Simulation summary

| compound | symmetry | functional | formation energy from the elements [eV atom⁻¹] |
|---|---|---|---|
| orthorhombic Sr2La2O5 | Cmce | HSE06 | -3.10 |